Computed values

We ran PBEsol+U on Ga_Ti in monoclinic Ba2TiO4 (P21/c, no. 14) (substituted fraction x = 1/4) and found that its total spin moment per cell is 0.999 μB and its largest single-site spin moment (m_max) is 0.500 μB. When Au substituting for Be in zinc-blende BeSe (F-43m) (1 in 27) is calculated with OFR2 (remark: doubtful), the total spin moment per cell is 0.257 μB and the largest single-site spin moment (m_max) is 0.053 μB. When Al_V in orthorhombic TiVO4 (Pca21, no. 29) (substituted fraction x = 1/8) is calculated with optPBE-vdW, the total spin moment per cell is 6.001 μB and the largest single-site spin moment (m_max) is 0.937 μB. We ran SCAN0 on Ag_Cd (site 3 of 5) in trigonal Cd5ZnS5Te (P3m1, no. 156) (substituted fraction x = 1/20) (remark: doubtful) and found that its total spin moment per cell is 0.000 μB and its largest single-site spin moment (m_max) is 0.000 μB. We ran r²SCAN on Cr_Pt in a sheet of MnPt3O8 (substituted fraction x = 1/9) and found that its total spin moment per cell is 11 μB and its largest single-site spin moment (m_max) is 2.780 μB. When neutral V_As (site 3 of 5) in trigonal In3Al3As5Sb (P3m1, no. 156) (supercell of 36 atoms) is calculated with PBEsol (remark: doubtful: the moment doesn't fit the electron count, so bands are partly filled on this k-mesh), the total spin moment per cell is 0.810 μB and the largest single-site spin moment (m_max) is 0.078 μB. When Cu_Mg in tetragonal Mg2Cd3S4Te (I-4m2, no. 119) (Cu doping level: 10%) is calculated with PBEsol, the total spin moment per cell is 0.998 μB and the largest single-site spin moment (m_max) is 0.187 μB. We ran r²SCAN on neutral Rh_Li in cubic LiScRhSb (F-43m, no. 216) (supercell of 64 atoms) and found that its total spin moment per cell is 2 μB and its largest single-site spin moment (m_max) is 0.822 μB. When Zr_La in tetragonal BaLa2MnS5 (I4/mcm, no. 140) (substituted fraction x = 1/8) is calculated with PBEsol (remark: not the ground state), the total spin moment per cell is 19 μB and the largest single-site spin moment (m_max) is 3.728 μB. We ran PBEsol on neutral Sn_I in tetragonal Cs2SnCl2I2 (I4/mmm, no. 139) (supercell of 35 atoms) and found that its total spin moment per cell is 3.004 μB and its largest single-site spin moment (m_max) is 0.841 μB. When Ag substituting for Pt in K3PtH5 (P4/mbm) (1 in 4) is calculated with r²SCAN, the total spin moment per cell is 1 μB and the largest single-site spin moment (m_max) is 0.208 μB. We ran r2SCAN+rVV10 on Mn_Ag in trigonal RbKAg2Te2 (P-3m1, no. 164) (substituted fraction x = 1/8) (remark: doubtful: the moment doesn't fit the electron count, so bands are partly filled on this k-mesh) and found that its total spin moment per cell is 4.217 μB and its largest single-site spin moment (m_max) is 4.014 μB. When I_Se (site 4 of 4) in trigonal HfZrS2Se2 (P3m1, no. 156) (substituted fraction x = 1/16) is calculated with rVV10 (remark: doubtful), the total spin moment per cell is 0.273 μB and the largest single-site spin moment (m_max) is 0.035 μB. When Cu_V in alpha-Zn3V2O8 (substituted fraction x = 1/4) is calculated with r2SCAN+rVV10, the total spin moment per cell is 4 μB and the largest single-site spin moment (m_max) is 1.039 μB. When Zn_Li in tetragonal Li2VF6 (P42/mnm, no. 136) (substituted fraction x = 1/8) is calculated with r2SCAN+rVV10, the total spin moment per cell is 5 μB and the largest single-site spin moment (m_max) is 1.148 μB. When O_F (6-fold site) in tetragonal K2ZnF4 (I4/mmm, no. 139) (substituted fraction x = 1/20) is calculated with r²SCAN, the total spin moment per cell is 1 μB and the largest single-site spin moment (m_max) is 0.829 μB. When Ni_Cu in tetragonal WPt9Cu2 (P4/mmm, no. 123) (substituted fraction x = 1/8) is calculated with PBEsol (remark: doubtful: two programs disagree under PBEsol), the total spin moment per cell is 1.287 μB and the largest single-site spin moment (m_max) is 0.631 μB. We ran rSCAN on a neutral Li interstitial in Ba3TiFe2O9 (P-3m1) (30-atom cell) and found that its total spin moment per cell is 17 μB and its largest single-site spin moment (m_max) is 3.561 μB. When Na substituting for Sr in Sr2SnO4 (P42/ncm) (1 in 8) is calculated with rMS-RPBEl, the total spin moment per cell is 1.001 μB and the largest single-site spin moment (m_max) is 0.191 μB. When neutral Cu_i in rhombohedral RbYTl2Cl6 (R3, no. 146) (supercell of 30 atoms) is calculated with PBEsol (remark: doubtful), the total spin moment per cell is 0.333 μB and the largest single-site spin moment (m_max) is 0.044 μB. When Cl substituting for O (4-fold site) in BaTiAs2O8 (P-3) (1 in 24) is calculated with rVV10, the total spin moment per cell is 1 μB and the largest single-site spin moment (m_max) is 0.218 μB. We ran PBEsol on a neutral H interstitial in BaAu2O2 (I41/amd) (30-atom cell) (remark: doubtful) and found that its total spin moment per cell is 0.333 μB and its largest single-site spin moment (m_max) is 0.042 μB. When neutral V_Ca (site 2 of 2) in rhombohedral Ca4Sn3GeN8 (R-3m, no. 166) (supercell of 32 atoms) is calculated with r²SCAN, the total spin moment per cell is 2 μB and the largest single-site spin moment (m_max) is 0.226 μB. When a neutral Bi vacancy in demicheleite-(Cl) (BiSCl) (Pnma) (24-atom cell) is calculated with rev-vdW-DF2, the total spin moment per cell is 1 μB and the largest single-site spin moment (m_max) is 0.181 μB.